Computed values

## low-cristobalite SiO2(101) (single-silanol coverage: 4.9 nm⁻²), band of the O-H stretch of OH bonded to Sn (one mode per cell) at the reacting site after the step Sn-O-H* + HfCl4 → Sn-O-HfCl3* + HCl (earlier: SnCl4 binds at O-H and loses Cl as HCl, then H2O replaces the grafted group's Cl with OH, releasing HCl (three times)), 1.6 nm² cell
PBEsol results
remark: such values missed their lab check in r2SCAN+rVV10; the product may have lower forms
harmonic normal-mode frequency: 3697 1/cm